{"compound": "wurtzite GaN with 8.33% Sr and 8.33% Zr on the cation sublattice", "system": "stress-free, one quasi-random Ga40Sr4Zr4N48 cell", "method": "r2SCAN+rVV10", "mean Born effective charge of N, ⊥ c [e]": -2.75, "mean Z*zz of N (z ∥ c) [e]": -2.91}
{"compound": "wurtzite Al0.67Sc0.33N in which Hf replaces 8.33% of the cations and C replaces 8.33% of the anions", "system": "stress-free, one quasi-random Al28Sc16Hf4C4N44 cell", "method": "r2SCAN+rVV10", "mean Born effective charge of N, ⊥ c [e]": -2.87, "mean Z*zz of N (z ∥ c) [e]": -3.03, "mean Born effective charge of C, ⊥ c [e]": -2.70, "mean Z*zz of C (z ∥ c) [e]": -3.83}